Computed values

r2SCAN+rVV10 run on (10-10)-cut slab of B4 (wurtzite, P63mc) ZnO with 6 cationic layers and vacuum on both sides, 2×1 cell with bare faces: 1 Be substituted for Zn, 34 Å² cell, dopant layer = outermost cation layer (remark: not checked against measurements) finished: mean effective coordination number (ECoN) of Be = 2.8, mean distance from Be to its bonded neighbours = 1.576 Å, ⟨q_Bader⟩ of Be = 1.72 e, mean per-bond change in bond vector at large distances from the dopants = 0.01 Å